Computed values

## amorphous SrTiO3, reaction Ti-O + H2 → Ti-H + H-O of one molecule with one Ti-O bond, at one 1.99 Å bond picked as typical, with the attacked Ti bonded to 5 O, and the leaving O to 2 Ti and 2 Sr at angles of 86°, 97° and 101° to the bond, at the transition state
r2SCAN+rVV10 results
remark: a learned potential made the glass; other bonds change too; reducing the cations instead may be far more favourable
distance from the attacked Ti to the leaving O: 3.29 Å
distance from the attacked Ti to the molecule's attacking H: 2.25 Å
distance from the molecule's attacking H to the transferred H: 0.85 Å
distance from the leaving O to the transferred H: 1.38 Å